With PBEsol, we obtain for monoclinic FeNi3B4 (space group Pm, monoclinic) ([010], [001] shear strain component = +3.6%) a mean distance to the nearest neighbour of 1.931 Å, a shortest distance from B to its first shell of neighbours of 1.773 Å and a longest distance from B to its first shell of neighbours of 1.821 Å.